Calculated properties

## tantalum molybdenum silicide (Ta7MoSi4) in Immm, No. 71, close pair
PET-MAD-S 1.6 (machine-learned potential) results
interaction energy of the pair (negative for attraction): 0.099 eV